First-principles data

With DFT-PBEsol, we obtain for monolayer TaOClBr of NbOI₂ type, Cl-top and Br-bottom (nonpolar reference, fully relaxed) (remark: not checked against measurements; it has no polar well) a relative energy (polar phase set to zero) of 0.01 meV per 8-atom cell.